First-principles data

1. Y2ScAlO6 in P-6m2, at 9 GPa: DFT (PBEsol) volumetric strain -4.643 %
2. MgPbS2 in R3m, external pressure of 3 GPa: rev-vdW-DF2 volumetric strain -6.422 %
3. PbNi2Co2Ge in P3m1, external pressure of 2.5 GPa: DFT (PBEsol) volumetric strain -1.673 %
4. ilmenite BiNaO3, external pressure of 4.5 GPa: DFT (PBE) volumetric strain -7.025 %
5. Ga2BiLaO6 in P4/mmm, external pressure of 3 GPa: DFT (PBE) volumetric strain -1.660 %
6. AlCu2Ag in R3m, external pressure of 6 GPa: r2SCAN meta-GGA volumetric strain -3.964 %
7. PbAs2O6 in P-31m, external pressure of 2.5 GPa: DFT (PBEsol) volumetric strain -2.035 %
8. ReZrS2Te2 in P-6m2, external pressure of 1 GPa: r²SCAN+D3(BJ) volumetric strain -2.693 %